Simulation summary

Crystal & Space group & Method & Volume per atom [A^3/atom] \\
\hline
AgNi2Sb & Fm-3m, cubic & r²SCAN & 14.5 \\